Simulation summary

Ir atom dissolved interstitially in amorphous MgAl<sub>2</sub>O<sub>4</sub>, q = +3, midgap Fermi level, mean over the most stable site in each supercell by r²SCAN+rVV10 on r²SCAN geometries (remark: not checked against measurements; a learned potential made the glass) => solution energy (against bulk Ir) 6.01 eV, solution energy (against a free Ir atom) -1.57 eV
rutile TiO2 (space group P42/mnm), Tc on Ti's site, charge -2, spin 3/2, about Cs symmetry, nucleus: Ti with 6 O at 2.00 to 2.03 Å, 3.58 Å from the atom with the most spin by r²SCAN on HSE06 geometries (remark: this charge is never the stable one) => net spin on the atom (in its Voronoi cell) 0.519 electrons
AlN, Ga incorporated on the Al sublattice complexed with B incorporated on the Al sublattice (Ga<sub>Al</sub>–B<sub>Al</sub>), charge +1, spin 1/2, about C1 symmetry, nucleus: B with 3 N at 1.52 to 1.53 Å, part of the defect, 2.7 Å from the atom with the most spin by HSE06 hybrid DFT => quadrupole coupling eQVzz/h of ¹¹B 3.73 MHz, field-gradient asymmetry η 0.02, net spin on the atom (in its Voronoi cell) 0.002 electrons, net p spin on the atom (in its PAW sphere) -0.005 electrons
hydrogen-passivated (2×1) reconstruction of the silicon (001) surface, outside the reaction site, reaction H2S(g) → SH* + H* (dissociative adsorption) at neighbouring atoms of two dimers in one row (bare Si and bare Si), periodic surface cell, 2.36 nm² by r²SCAN+rVV10 => zero-point correction to the adsorption energy before reaction 0.02 eV, zero-point correction to the reaction energy (from the separated reactants to the product) 0.07 eV
distorted form of the adsorbate-free c-TaN(100) surface, C atom (bonded to H and 2 C; one of 2 alike) of intact adsorbed pyrrole, surface concentration Γ = 0.65 nm⁻² by r²SCAN ΔSCF on r²SCAN+rVV10 geometries (remark: its lab check passed, but had no case like this; the thin slab distorts; the surface is metastable, as it has a lower form; the slab is probably too thin, so it may be 0.4 eV off) => core-level C 1s binding energy (from the Fermi level, calibrated to one measured line) 284.66 eV
CO adsorption complex on hydroxylated α-Al<sub>2</sub>O<sub>3</sub>(0001) (5.1 terminal OH/nm², 5.1 bridging OH/nm²), molecular adsorption, coverage 0.73 nm⁻² by r²SCAN+rVV10 (remark: not checked against measurements) => adsorption energy (negative if bound) -0.31 eV
amorphous Ga-Zn oxide (Ga:Zn = 5:1), Ga atom (bonded to 4 O at 1.81 to 1.92 Å), defect-free, quenched sample 6 by r²SCAN with semicore states (remark: such values missed their lab check; a learned potential made the glass) => quadrupole coupling C_Q of ⁷¹Ga -22.5 MHz
N on Si's site near the interface of Si4O5N2 on Si(001), 2.1 Å into the Si from interface 1 by HISS (remark: one site in one model; one charge is only metastable; includes a wider rearrangement of the stack; the same calculation in HSE06 missed its lab check) => transition level above valence band of Si (0/-1) 1.48 eV
interstitial O near the interface of SiO<sub>2</sub> on Si<sub>0.5</sub>Ge<sub>0.5</sub>(001) strained to Si, 1.7 Å into the Si0.5Ge0.5 from interface 1, bonded to 2 Si at charge 0, bonded to 3 Si at charge -2, Fermi level at the VBM of Si0.5Ge0.5, against O2 molecules by HSE06 hybrid DFT (remark: one site in one model; not checked against measurements) => formation energy (charge 0) -4.34 eV
CH<sub>3</sub>CH(CH<sub>3</sub>)NCHCNCH(CH<sub>3</sub>)CH<sub>3</sub> on Co/Si-terminated CoSi<sub>2</sub>(110) by rev-vdW-DF2 => net Bader charge on the adsorbate -1.80 e, work function change on adsorption (one adsorbate per 1.62 nm²) -0.95 eV, highest harmonic wavenumber of the adsorbate 3116 cm-1
W<sub>2</sub>C (space group No. 162), vacancy-mediated migration of Cr, W-site substitutional–vacancy pair, vacancy also on the W site by RPBE on r²SCAN geometries (remark: not checked against measurements; activation energies built on it missed their lab check) => migration barrier (along [001]) 2.50 eV, upper bound on the migration barrier (in all three dimensions) 2.54 eV, top of the highest hop in which the guest moves (above the lowest guest-vacancy pair) 1.94 eV
single Zn adatom on a MoTe<sub>2</sub> monolayer by transition-state theory on HSE06//r²SCAN+rVV10 with r²SCAN+rVV10's prefactor (remark: the same calculation in r2SCAN+rVV10 missed its lab check on barriers; only a scale, as the barrier is under 3 kT) => rate per path of hopping in the easiest direction (25 °C) 4.5e+11 s⁻¹, rate per path of hopping in the easiest direction (100 °C) 5.3e+11 s⁻¹, rate per path of hopping in the easiest direction (250 °C) 6.2e+11 s⁻¹, rate per path of hopping in the easiest direction (400 °C) 6.9e+11 s⁻¹
monoclinic ZrO<sub>2</sub>, Sr incorporated on the Zr sublattice (Sr<sub>Zr</sub>), total magnetization (μB): 1 for q = +1, 0 for q = 0 by r²SCAN + one-dimensional multiphonon theory with HSE06 coupling (remark: the same atoms are lower as another defect; the host also self-traps holes; from an extrapolated curve; such values missed their lab check badly, and real capture can be far faster) => direct multiphonon capture cross-section at 300 K (hole capture at charge 0) 9.3e-17 cm²
MgO (space group Fm-3m), Au on Mg's site, charge +1, spin 1, about Oh symmetry, nucleus: Au with 6 O at 2.17 Å, part of the defect and with the most spin by DD-PBE0 on HSE06 geometries (remark: transition-metal guests' couplings missed their lab check; the orbital term is left out, and may be large) => isotropic ¹⁹⁷Au hyperfine coupling a -173 MHz, axial ¹⁹⁷Au hyperfine coupling b (A∥ = a + 2b) 0.00 MHz
polar Pca2_1 Hf<sub>0.5</sub>Zr<sub>0.5</sub>O<sub>2</sub>(001) slab between the Ti faces of two TiN(111) electrodes shorted together, 8 cation planes thick, ordered alloy, rock-salt TiN strained to fit the film, single domain, polarization counted from cubic fluorite, with Al in place of all the outermost cations and 1/2 O removed for each outermost cation at its top interface, at the bottom electrode by PBEsol with a finer k-mesh on r²SCAN+rVV10 geometries (remark: the same calculation in r2SCAN+rVV10 missed its lab check; an interface reacted; includes any change in the interface's bonding) => change in the electron barrier on polarization switching (pointing away from the electrode minus toward it) 0.44 eV
bare Co(0001) surface, ordered monolayer of the alcohol C18H38O (R-OH → RO* + ½ H2, R = octadecyl), molecular coverage 5.44 nm⁻², 2 per periodic cell by optB88-vdW on rev-vdW-DF2 geometries (remark: not checked against measurements; noisy by about 0.05 eV) => work function of the uncoated surface 5.24 eV
reduction of [PtCl2(OH)2(H2O)2] to [PtCl2(OH)2]²⁻ in aqueous solution, taking up 2 e⁻ and releasing 2 H2O by ωB97M-V/C-PCM//B3LYP-D4 with no outer waters and a literature proton hydration energy (remark: the same calculation in ωB97M-V/SMD missed its lab check) => standard reduction potential vs SHE 0.87 V
β-Si3N4(0001) with 6.0 NH2 and 6.0 NH per nm², band of the antisymmetric N-H stretch of weakly hydrogen-bonded NH2 bonded to Si (3 modes per cell) at the reacting site before the step N-H* + SiPh(OMe)3 → N-SiPh(OMe)2* + MeOH, 1.5 nm² cell by r²SCAN+rVV10 (remark: such values missed their lab check in r2SCAN+rVV10; rough for a hydrogen-bonded group) => anharmonic wavenumber (Morse estimate) 3441 cm-1
interstitial O near the interface of SiO2 on 4H-SiC(1-100), 0.1 Å into the amorphous SiO2 from interface 2, bonded to 3 Si at charge +2, bonded to 2 Si at charge -2 by HISS (remark: one site in one model; shallow levels aren't counted; includes a wider rearrangement of the stack; its rebonding leaves an atom further out short of a bond; the defect moves or rebonds away from this site; its depth differs with its charge) => stable charge with the Fermi level at the VBM of 4H-SiC 2 e, stable charge with the Fermi level at the CBM of 4H-SiC -2 e
non-crystalline Ga-Zn oxide of metal composition Ga:Zn = 2:1, Zn atom (bonded to 4 O; 3.78 Å from the defect) at an O vacancy holding one H (charge +1; as H on metal; the missing O was bonded to 3 Ga; nearest metals Ga at 1.6 Å, Ga at 2.7 Å, Ga at 3.2 Å, Ga at 3.4 Å and Zn at 3.4 Å) by HSE06 on r²SCAN geometries (remark: such values missed their lab check; a learned potential made the glass) => quadrupole coupling C_Q of ⁶⁷Zn 25.0 MHz
rupture of the Zr–O linkage of Zr(OH)<sub>3</sub>-OZr(OH)<sub>3</sub> (a molecular model of ZrO<sub>2</sub>) in water on attack by HO<sub>2</sub>⁻ (whose O–O linkage stays intact), 3 extra explicit H2O, [etchant] = 1 M, incoming ligand coordinates to the metal first by r²SCAN-D4/SMD//B3LYP-D4 (remark: this method missed its lab check; in ωB97M-V/SMD it lies below a neighboring minimum, so is no barrier from that side; includes the metal's uptake of water; the metal may hold too few waters; forms with a further bridge, which can be much lower, were left out) => Gibbs energy of the second transition state relative to the separated reactants (H transfer, 25 °C) -121.3 kJ/mol
C diffusion along the coherent interface of Ir(111) with Ru(0001), 1:1 lattice match, 0° rotation, strains of 0.5% and 0.5% in Ru by RPBE (remark: the same calculation in r2SCAN missed its lab check; an idealized interface) => segregation energy from its most stable site in bulk Ir (negative if bound) -0.44 eV
layered hexagonal (held flat) GaN with Mg on 8.33% of the cation sites and Ti on 8.33% of the cation sites, clamped to the wurtzite phase's (0001) plane at +2% biaxial strain, one quasi-random Ga40Mg4Ti4N48 cell by r²SCAN+rVV10 => effective coordination number of N 3.4, mean bond length of N 1.911 Å
amorphous In-Ga-Zn oxide (In:Ga:Zn = 1:2:1), Ga atom (bonded to 5 O at 1.85 to 2.04 Å), defect-free, quenched sample 8 by LAK on r²SCAN geometries (remark: such values missed their lab check; a learned potential made the glass) => quadrupole coupling C_Q of ⁷¹Ga 13.0 MHz